Formula	Space group	System	Method	Remark	A_iso(⁶⁹Ga) [MHz]	Dipolar hyperfine coupling T(⁶⁹Ga) (A∥ = A_iso + 2T) [MHz]
monoclinic Ga2O3	-	substitutional F on the O site neighboring substitutional Ti on the Ga site, charge +1, spin 1/2, on the O site with 3 Ga at a mean 1.91 Å and the Ga site with 6 O at a mean 2.00 Å, about C1 symmetry, nucleus: Ga with 4 O at 1.82 to 1.87 Å, 3.39 Å from the atom with the most spin	DFT-HSE06	the isotropic part lacks core polarization	20.7	0.93
wurtzite GaN	P63mc, #186	substitutional In on the Ga site neighboring the N vacancy, charge +2, spin 1/2, about Cs symmetry, nucleus: Ga with 3 N at 1.88 Å, 3.38 Å from the atom with the most spin	r2SCAN on HSE06 geometries	the isotropic part lacks core polarization; in a test radical the isotropic part was over 25% off the all-electron value	-42.7	12.1